Computed values

| compound | space group | system | theory | result |
|---|---|---|---|---|
| NiAl | Pm-3m | randomly placed Ge atoms on Al sites, 11.8 per 100 lattice sites, or 24% of the Al sites | r2SCAN on PBEsol geometries | approx. Ni share of PDOS(EF) 87 %; approx. Al share of PDOS(EF) 7 %; approx. Ge share of PDOS(EF) 6 % |
| cubic Rh | Fm-3m | titanium atoms randomly occupying rhodium lattice sites, concentration of 5.8 per 100 host sites | r2SCAN on PBEsol geometries | approx. Rh share of PDOS(EF) 98 %; approx. Ti share of PDOS(EF) 2 % |
| CoSi2 | Fm-3m | randomly placed Co atoms on Si sites, 2.9 per 100 lattice sites, or 4% of the Si sites, begun with parallel moments | DFT (PBEsol) | approx. Co share of PDOS(EF) 83 %; approx. Si share of PDOS(EF) 17 % |
| orthorhombic NiSi | Pnma | copper atoms randomly occupying nickel lattice sites, c = 6.2/100 per lattice site, or 12% relative to Ni sites only | r2SCAN on PBEsol geometries | approx. Ni share of PDOS(EF) 73 %; approx. Si share of PDOS(EF) 21 %; approx. Cu share of PDOS(EF) 6 % |